Computed values

HSE06 on r2SCAN geometries run on amorphous InGaZnO4, metal with the most spin at an O vacancy holding one H (charge 0; with one electron trapped on metals) (remark: not checked against measurements; a learned potential made the glass; this method's Ga and In couplings were 30 to 70% too small in two measured radicals; the isotropic part lacks core polarization; such forms are almost never the stable ones; most sites may ionize in a larger cell; some sites aren't minima in HSE06; some sites have a separate and much higher structure than the next lower charge's) finished: site-averaged isotropic hyperfine coupling constant of ⁶⁹Ga over 9 sites where that is Ga = 2558 MHz, isotropic ⁶⁹Ga hyperfine coupling, lowest of 9 sites where that is Ga = 932 MHz, maximum Fermi contact coupling A_iso of ⁶⁹Ga over the 9 sites where that is Ga = 3691 MHz, 1σ of the isotropic ⁶⁹Ga HFC over 9 sites where that metal is Ga = 848 MHz
DFT-r2SCAN run on amorphous 1:3:6 indium-gallium-zinc oxide, Ga atom (neighbours O at 1.85, 1.85 and 1.88 Å; nearest metal Zn at 2.69 Å; 1.83 Å from the defect) with the most spin in its sphere at an O vacancy holding one H (charge 0; as H on metal; the missing O was bonded to 1 Ga and 3 Zn; nearest metals Zn at 1.6 Å, Ga at 1.8 Å, Zn at 2.2 Å, Zn at 2.7 Å and Zn at 3.5 Å) (remark: not checked against measurements; a learned potential made the glass; this method's Ga and In couplings were 30 to 70% too small in two measured radicals; the isotropic part lacks core polarization; this form is never the stable one in HSE06) finished: A_iso(⁶⁹Ga) = 1458 MHz, principal value of A(⁶⁹Ga) with the smallest magnitude = 1392 MHz, principal ⁶⁹Ga HFCC (middle in magnitude) = 1397 MHz, ⁶⁹Ga hyperfine tensor eigenvalue of greatest magnitude = 1585 MHz
HSE06 on r2SCAN geometries run on Ga2O3 in the amorphous state, Ga atom (neighbours O at 1.88, 1.89 and 1.90 Å; nearest metal Ga at 3.03 Å; 2.27 Å from the defect) with the most spin in its sphere at an O vacancy holding one H (charge 0; as H on metal; the missing O was bonded to 3 Ga; nearest metals Ga at 1.9 Å, Ga at 2.1 Å, Ga at 2.3 Å, Ga at 3.1 Å and Ga at 3.1 Å) (remark: not checked against measurements; a learned potential made the glass; this method's Ga and In couplings were 30 to 70% too small in two measured radicals; the isotropic part lacks core polarization; this form is never the stable one in HSE06) finished: A_iso(⁶⁹Ga) = 3823 MHz, principal value of A(⁶⁹Ga) with the smallest magnitude = 3759 MHz, principal ⁶⁹Ga HFCC (middle in magnitude) = 3762 MHz, ⁶⁹Ga hyperfine tensor eigenvalue of greatest magnitude = 3950 MHz
LAK on r2SCAN geometries run on amorphous 1:2:1 indium-gallium-zinc oxide, Ga atom (neighbours O at 1.80, 1.83 and 1.85 Å; H at 1.65 Å; nearest metal Ga at 2.84 Å; 1.65 Å from the defect) at an O vacancy holding one H (charge 0; as H on metal; the missing O was bonded to 2 Ga and 1 Zn; nearest metals Zn at 1.7 Å, Ga at 1.9 Å, Ga at 1.9 Å, Ga at 3.1 Å and Zn at 3.3 Å) (remark: not checked against measurements; a learned potential made the glass; it may ionize in a larger cell; the isotropic part lacks core polarization; this form is never the stable one in HSE06) finished: A_iso(⁶⁹Ga) = 443 MHz, principal value of A(⁶⁹Ga) with the smallest magnitude = 417 MHz, principal ⁶⁹Ga HFCC (middle in magnitude) = 417 MHz, ⁶⁹Ga hyperfine tensor eigenvalue of greatest magnitude = 494 MHz